Calculated properties

DFT (r2SCAN) predicts that BiAlSe3 in No. 40 has an electronic dielectric permittivity εel (r2SCAN meta-GGA) of 7.57.